Simulation summary

the reactant complex of the gas-phase reaction CH3CH2OH + Si(O)(OSiH3)3 → CH2CH2OH + Si(OH)(OSiH3)3, doublet; second reactant: a molecular model of a non-bridging oxygen, which is an Si-O radical; surface modeled: silica by ωB97M-V//ωB97X-D3(BJ) (remark: not checked against measurements) -> relative enthalpy at 298 K (vs. separated reactants) -39.5 kJ mol⁻¹